Computed values

* orthorhombic CS₂ (Pbcn): HSE06+D3 calculated smallest direct gap 4.106 eV, hole mass (harmonic mean over directions) 1.370 m_e